compound; symmetry; case; theory; remark; result
Al₂Cu; I4/mcm; dissolved Pt, rich limits set by the pure elements or spontaneous vacancies, ignoring other compounds; r2SCAN; "this method missed its lab check; this route is in doubt"; "equilibrium activation energy for diffusion by the Al vacancy mechanism, relative to its most stable site (Cu-rich limit) 2.42 eV; equilibrium activation energy for diffusion by the Al vacancy mechanism, relative to its most stable site (Al-rich limit) 3.38 eV"
TiAl3; I4/mmm; dissolved In, rich limits set by the pure elements or spontaneous vacancies, ignoring other compounds; r2SCAN; "this method missed its lab check; this route is in doubt"; "equilibrium activation energy for diffusion by the Al vacancy mechanism, relative to its most stable site (Ti-rich limit) 2.75 eV; equilibrium activation energy for diffusion by the Al vacancy mechanism, relative to its most stable site (Al-rich limit) 3.33 eV"
Al3Sc; Pm-3m; dissolved Li, rich limits set by the pure elements or spontaneous vacancies, ignoring other compounds; optB86b-vdW on r2SCAN geometries; the same calculation in r2SCAN missed its lab check; "equilibrium activation energy for diffusion by the Al vacancy mechanism, relative to its most stable site (Al-rich limit) 3.11 eV; equilibrium activation energy for diffusion by the Al vacancy mechanism, relative to its most stable site (Sc-rich limit) 1.90 eV"
AlNi; Pm3̄m; dissolved Ru, rich limits set by the pure elements or spontaneous vacancies, ignoring other compounds; optB86b-vdW on r2SCAN geometries; "the same calculation in r2SCAN missed its lab check; this route is in doubt"; "equilibrium activation energy for diffusion by the Al vacancy mechanism, relative to its most stable site (Ni-rich limit) 3.20 eV; equilibrium activation energy for diffusion by the Al vacancy mechanism, relative to its most stable site (Al-rich limit) 6.39 eV"